* bare, unpassivated (100) TiN, Cl atom (bonded to W, and to Ti of the surface; one of 4 alike) of intact adsorbed WCl5, 0.86 nm⁻² coverage: PBEsol ΔSCF on r²SCAN+rVV10 geometries (remark: its lab check passed, but had no case like this) Cl 2p3/2 binding energy (referenced to the Fermi level, calibrated to one measured line) 199.01 eV
* adsorbate-free Mo (110) facet, Cl atom (bonded to W, and to 2 Mo of the surface) of intact adsorbed WOCl4, 0.89 nm⁻² coverage: RPBE ΔSCF on r²SCAN+rVV10 geometries (remark: its lab check passed, but had no case like this; partly dissociated, with a bond stretched by over 18%; at best metastable, as a reacted form is lower) Cl 2p3/2 binding energy (referenced to the Fermi level, calibrated to one measured line) 199.14 eV
* (101) face of alpha-cristobalite SiO₂ with 2.4 O-bound trimethylsilyl groups and 2.4 OH groups per square nanometre, Cl atom (bonded to Si; accepting an H bond from O; one of 2 alike) of intact adsorbed SiCl2, 0.61 nm⁻² coverage: HSE06 ΔSCF on r²SCAN+rVV10 geometries (remark: its lab check passed, but had no case like this; one of several forms of this termination; at best metastable, as a reacted form is lower) binding energy E_b of the chlorine 2p3/2 level with respect to the vacuum level of the surface without adsorbates (calibrated to one measured line) 203.81 eV
* bare (010)-oriented β-Ga₂O₃ surface, Cl atom (in Cl2Si; bonded to Si; one of 2 alike) of reacted SiCl4 (split into Cl2Si (on O) and 2 × Cl (on Ga)), 0.73 nm⁻² coverage: PBEsol ΔSCF on r²SCAN+rVV10 geometries (remark: its lab check passed, but had no case like this; the surface is metastable, as it has a lower form; other products may be lower) binding energy E_b of the chlorine 2p3/2 level with respect to the vacuum level of the surface without adsorbates (calibrated to one measured line) 205.58 eV
* adsorbate-free Cu (111) facet, Cl atom (bonded to C, and to Cu of the surface; one of 2 alike) of intact adsorbed CCl4, 1.14 nm⁻² coverage: r²SCAN ΔSCF on r²SCAN+rVV10 geometries (remark: its lab check passed, but had no case like this; at best metastable, as a reacted form is lower) Cl 2p3/2 binding energy (referenced to the Fermi level, calibrated to one measured line) 199.91 eV
* bare monoclinic HfO2(001), Cl atom (in AlCl2; bonded to Al) of reacted AlCl3 (split into AlCl2 (on Hf and O) and Cl (on Hf)), coverage 0.95 per nm²: HSE06 ΔSCF on r²SCAN+rVV10 geometries (remark: its lab check passed, but had no case like this; the surface is metastable, as it has a lower form; other products may be lower) binding energy E_b of the chlorine 2p3/2 level with respect to the vacuum level of the surface without adsorbates (calibrated to one measured line) 203.98 eV
* bare, unpassivated (110) In₀.₅Ga₀.₅As, Cl atom (in Cl5Si2; bonded to Si; one of 5 alike) of reacted Si2Cl6 (split into Cl5Si2 (on As) and Cl (on Ga)), 0.69 nm⁻² coverage: PBEsol ΔSCF on r²SCAN+rVV10 geometries (remark: its lab check passed, but had no case like this; the alloy is an ordered stand-in; other products may be lower) binding energy E_b of the chlorine 2p3/2 level with respect to the vacuum level of the surface without adsorbates (calibrated to one measured line) 205.05 eV
* (0001)-oriented wurtzite-phase ZnO, surface-hydroxylated to 5.6 bridging OH groups/nm², Cl atom (in ClF2; bonded to 2 F, and to O of the surface) of reacted ClF3 (split into ClF2 (on O and Zn) and F (on Zn)), 0.92 nm⁻² coverage: PBEsol ΔSCF on r²SCAN+rVV10 geometries (remark: its lab check passed, but had no case like this; the slab has an unscreened polarization field; the slab's own field lowers the top's lines by roughly 0.2 eV against the substrate's; other products may be lower; less sure, as electrons probably drifted into a level that the hole pulls down) binding energy E_b of the chlorine 2p3/2 level with respect to the vacuum level of the surface without adsorbates (calibrated to one measured line) 206.31 eV